DFT results

We ran MGGAC on Mg4CuO5 (Immm) (remark: doubtful: the average over energy may be far from the value at the Fermi level itself, and can even change the other way) and found that its density of states N(E) averaged over approximately E_F ± 0.2 eV is 0.267 states/eV per atom.
We ran r2SCAN+SOC on Cs₂IrCl₂Br₄ (#139) (remark: doubtful) and found that its density of states N(E) averaged over approximately E_F ± 0.2 eV is 0.585 states/eV per atom and its largest on-site spin moment is 0.011 Bohr magnetons.
We ran GAM on Nb₂WMo₆ (#12) and found that its density of states N(E) averaged over approximately E_F ± 0.2 eV is 0.492 states/eV per atom.
We ran MS1 on Y₃PdNiCuSi₃ (#174) (-2.4% biaxial strain in the (0001) plane) and found that its density of states N(E) averaged over approximately E_F ± 0.2 eV is 0.337 states/eV per atom.
When CuSn6Sb2 (P-62m) (on the lattice of CuIn6Sb2) is calculated with r2SCAN (remark: doubtful), the density of states N(E) averaged over approximately E_F ± 0.2 eV is 0.417 states/eV per atom.
When SrPdFeAl₅ (#44) is calculated with HLE17, the density of states N(E) averaged over approximately E_F ± 0.2 eV is 0.387 states/eV per atom, the spin polarization ratio near the Fermi energy is -24.72 % and the largest on-site spin moment is 2.337 Bohr magnetons.
When Ti5Si (R32) is calculated with PBEsol, the density of states N(E) averaged over approximately E_F ± 0.2 eV is 0.937 states/eV per atom.
When CrRh3 (Pm-3m) is calculated with r2SCAN, the density of states N(E) averaged over approximately E_F ± 0.2 eV is 1.007 states/eV per atom, the mean Fermi velocity ⟨v_F⟩ is 5.026 10⁵ m/s, the spin polarization ratio near the Fermi energy is 23.05 % and the largest on-site spin moment is 2.683 Bohr magnetons.
When TaMoC₂ (#187) is calculated with MN15-L, the density of states N(E) averaged over approximately E_F ± 0.2 eV is 0.486 states/eV per atom and the mean Fermi velocity ⟨v_F⟩ is 3.786 10⁵ m/s.
When Mg₃In₂Ge₃ (#71) is calculated with rSCAN, the density of states N(E) averaged over approximately E_F ± 0.2 eV is 0.375 states/eV per atom.
We ran r2SCAN on Ag₃Sn₂Sb (#123) and found that its density of states N(E) averaged over approximately E_F ± 0.2 eV is 0.360 states/eV per atom.
When SrInSn₄ (#71) is calculated with WC, the density of states N(E) averaged over approximately E_F ± 0.2 eV is 0.413 states/eV per atom.